DFT (r2SCAN) gives KTaB2O6 [Pmn2_1, No. 31] a volume of 13.5 Å3/atom.
r²SCAN+rVV10 predicts that Mo9S2 [I4/mmm] has an exfoliation energy (E_exf) of 35.7 meV/Å² and a non-dispersion part of the exfoliation energy of 8 meV/Å².